Simulation summary

## substitutional tungsten on an titanium site in a-Ti38B25N37, mean across local environments, one per site
RPBE on r²SCAN geometries results
remark: not checked against measurements; a learned potential made the glass; the electronic state varies in some hops; sites were chosen for an easy hop of the host's atom
barrier to hop into a neighbouring Ti vacancy: 1.90 eV
activation energy of the vacancy hop relative to Ti's own (barrier difference less binding): 0.85 eV

## Au on Ti's site in amorphous TiN, mean over sites
PBEsol on r²SCAN geometries results
remark: not checked against measurements; a learned potential made the glass; other atoms move most in some hops; some hops don't start from their lowest state; sites were chosen for an easy hop of the host's atom
barrier to hop into a neighbouring Ti vacancy: 0.14 eV

## substitutional aluminum on an titanium site in a-Ti42Si8N50, mean across local environments, one per site
PBEsol on r²SCAN geometries results
remark: not checked against measurements; a learned potential made the glass; sites were chosen for an easy hop of the host's atom
barrier to hop into a neighbouring Ti vacancy: 0.74 eV

## substitutional sodium on an titanium site in a-TiSi, mean across local environments, one per site
RPBE on r²SCAN geometries results
remark: not checked against measurements; a learned potential made the glass; only 2 sites gave a value; sites were chosen for an easy hop of the host's atom
barrier to hop into a neighbouring Ti vacancy: 0.35 eV

## substitutional tungsten on an titanium site in a-Ti47N33O20, mean across local environments, one per site
RPBE on r²SCAN geometries results
remark: not checked against measurements; a learned potential made the glass; the electronic state varies in some hops; sites were chosen for an easy hop of the host's atom
barrier to hop into a neighbouring Ti vacancy: 1.57 eV
activation energy of the vacancy hop relative to Ti's own (barrier difference less binding): 0.90 eV

## substitutional copper on an titanium site in a-TiSi, mean across local environments, one per site
r2SCAN results
remark: not checked against measurements; a learned potential made the glass; other atoms move most in some hops; sites were chosen for an easy hop of the host's atom
barrier to hop into a neighbouring Ti vacancy: 0.16 eV

## substitutional bismuth on an titanium site in a-Ti42C17N41, mean across local environments, one per site
r2SCAN results
remark: not checked against measurements; a learned potential made the glass; sites were chosen for an easy hop of the host's atom
barrier to hop into a neighbouring Ti vacancy: 0.74 eV

## substitutional phosphorus on an titanium site in a-TiN, mean across local environments, one per site
PBEsol on r²SCAN geometries results
remark: not checked against measurements; a learned potential made the glass; some hops don't start from their lowest state; sites were chosen for an easy hop of the host's atom
barrier to hop into a neighbouring Ti vacancy: 0.88 eV

## substitutional copper on an titanium site in a-Ti42Si8N50, mean across local environments, one per site
PBEsol on r²SCAN geometries results
remark: not checked against measurements; a learned potential made the glass; other atoms move most in some hops; some hops end in hardly any well; sites were chosen for an easy hop of the host's atom
barrier to hop into a neighbouring Ti vacancy: 0.44 eV

## substitutional ruthenium on an titanium site in a-Ti38B25N37, mean across local environments, one per site
PBEsol on r²SCAN geometries results
remark: not checked against measurements; a learned potential made the glass; the electronic state varies in some hops; sites were chosen for an easy hop of the host's atom
barrier to hop into a neighbouring Ti vacancy: 2.07 eV

## substitutional aluminum on an titanium site in a-TiSi, mean across local environments, one per site
r2SCAN results
remark: not checked against measurements; a learned potential made the glass; some hops end in hardly any well; sites were chosen for an easy hop of the host's atom
barrier to hop into a neighbouring Ti vacancy: 0.22 eV

## substitutional tungsten on an titanium site in a-TiSi, mean across local environments, one per site
PBEsol on r²SCAN geometries results
remark: not checked against measurements; a learned potential made the glass; sites were chosen for an easy hop of the host's atom
barrier to hop into a neighbouring Ti vacancy: 1.25 eV